tetragonal P42/nmc HfO2 co-doped with V on 3.12% of cation sites and N on 1.56% of anion sites, stress-free, Hf31VO63N SQS supercell, one configuration by r2SCAN+rVV10 (remark: the tetragonal cell is distorted, and is tetragonal only on average) => mean Born effective charge on V atoms 4.69 e, mean Born effective charge on Hf atoms 5.25 e, mean Born effective charge on O atoms -2.62 e, mean Born effective charge on N atoms -2.56 e
tetragonal P42/nmc HfO2 co-doped with V on 6.25% of cation sites and N on 3.12% of anion sites, stress-free, Hf30V2O62N2 SQS supercell, one configuration by r2SCAN+rVV10 (remark: the tetragonal cell is distorted, and is tetragonal only on average) => mean Born effective charge on V atoms 4.82 e, mean Born effective charge on Hf atoms 5.31 e, mean Born effective charge on O atoms -2.64 e, mean Born effective charge on N atoms -2.59 e
monoclinic P21/c phase of Hf0.5Zr0.5O2 with 12.5% substitutional V on the cation sublattice, compensated by vacancies on 3.12% of the same sublattice, stress-free, Zr14Hf13V4O64 SQS supercell, one configuration by r2SCAN+rVV10 => mean Born effective charge on V atoms 5.11 e, mean Born effective charge on Hf atoms 5.25 e, mean Born effective charge on Zr atoms 5.38 e, mean Born effective charge on O atoms -2.56 e